With an optimally tuned hybrid (PBE-based, with a spin-orbit correction), we obtain for Ba2Sc2O5 [Pbam] a computed optimally tuned hybrid-functional separation between the lowest direct gap and the fundamental gap of 0.15 eV.

Calculations on zinc-blende CdS [F-43m, #216] with an optimally tuned hybrid (PBE-based, with a spin-orbit correction) yield a computed optimally tuned hybrid-functional separation between the lowest direct gap and the fundamental gap of 0.00 eV.

With an optimally tuned hybrid (PBE-based, with a spin-orbit correction), we obtain for Hg(IO3)2 [P21] a computed optimally tuned hybrid-functional separation between the lowest direct gap and the fundamental gap of 0.08 eV.

Calculations on Li2Ga3AlAs2Te4 [Cm] with an optimally tuned hybrid (PBE-based, with a spin-orbit correction) yield a computed optimally tuned hybrid-functional separation between the lowest direct gap and the fundamental gap of 0.00 eV.

With an optimally tuned hybrid (PBE-based), we obtain for PtPdNd2O5 [P4_1, #76] (remark: 4f levels left out) a computed optimally tuned hybrid-functional separation between the lowest direct gap and the fundamental gap of 0.05 eV, an optimally tuned short-range exact-exchange fraction of 24.2 % and a spread of the WF selected for tuning of 1.54 Å².

With an optimally tuned hybrid (PBE-based, with a spin-orbit correction), we obtain for ScYH2O2 [P-4m2, #115] a computed optimally tuned hybrid-functional separation between the lowest direct gap and the fundamental gap of 0.63 eV.

Calculations on Nb4Li2O11 [R3c, #161] with an optimally tuned hybrid (PBE-based, with a spin-orbit correction) yield a computed optimally tuned hybrid-functional separation between the lowest direct gap and the fundamental gap of 0.26 eV.

With an optimally tuned hybrid (PBE-based, with a spin-orbit correction), we obtain for InZnRbAs2 [Pnma, #62] a computed optimally tuned hybrid-functional separation between the lowest direct gap and the fundamental gap of 0.00 eV.

Calculations on W2Si3O12 [P321, #150] with an optimally tuned hybrid (PBE-based, with a spin-orbit correction) yield a computed optimally tuned hybrid-functional separation between the lowest direct gap and the fundamental gap of 0.02 eV.

Calculations on CsIn5(TeO3)4Br8 [P1] with an optimally tuned hybrid (PBE-based, with a spin-orbit correction) yield a computed optimally tuned hybrid-functional separation between the lowest direct gap and the fundamental gap of 0.00 eV.

With an optimally tuned hybrid (PBE-based), we obtain for Al3ScN4 [Pmn2_1, #31] a computed optimally tuned hybrid-functional separation between the lowest direct gap and the fundamental gap of 0.00 eV, an optimally tuned short-range exact-exchange fraction of 25.2 % and a spread of the WF selected for tuning of 1.50 Å².

With an optimally tuned hybrid (PBE-based, with a spin-orbit correction), we obtain for AlGaScN3 [Cc, #9] a computed optimally tuned hybrid-functional separation between the lowest direct gap and the fundamental gap of 0.00 eV.

With an optimally tuned hybrid (PBE-based, with a spin-orbit correction), we obtain for AlZnCdAgTe4 [I-4, #82] a computed optimally tuned hybrid-functional separation between the lowest direct gap and the fundamental gap of 0.00 eV.

Calculations on Mg3K2Te4 [Pm, #6] with an optimally tuned hybrid (PBE-based, with a spin-orbit correction) yield a computed optimally tuned hybrid-functional separation between the lowest direct gap and the fundamental gap of 0.00 eV.

With an optimally tuned hybrid (PBE-based), we obtain for LiPN2 [I-42d] a computed optimally tuned hybrid-functional separation between the lowest direct gap and the fundamental gap of 0.90 eV, an optimally tuned short-range exact-exchange fraction of 26.9 % and a spread of the WF selected for tuning of 2.25 Å².

Calculations on GaZnAsS [R3m, #160] with an optimally tuned hybrid (PBE-based, with a spin-orbit correction) yield a computed optimally tuned hybrid-functional separation between the lowest direct gap and the fundamental gap of 0.00 eV.

With an optimally tuned hybrid (PBE-based, with a spin-orbit correction), we obtain for AlAsO4 [Cmcm, #63] a computed optimally tuned hybrid-functional separation between the lowest direct gap and the fundamental gap of 0.00 eV.

With an optimally tuned hybrid (PBE-based, with a spin-orbit correction), we obtain for Si2O3Se [Ima2, #46] a computed optimally tuned hybrid-functional separation between the lowest direct gap and the fundamental gap of 0.00 eV.

Calculations on CdIn3AsSe4 [R3m] with an optimally tuned hybrid (PBE-based, with a spin-orbit correction) yield a computed optimally tuned hybrid-functional separation between the lowest direct gap and the fundamental gap of 0.00 eV.

Calculations on NbNaKOF5 [Pna2_1, #33] with an optimally tuned hybrid (PBE-based, with a spin-orbit correction) yield a computed optimally tuned hybrid-functional separation between the lowest direct gap and the fundamental gap of 0.00 eV.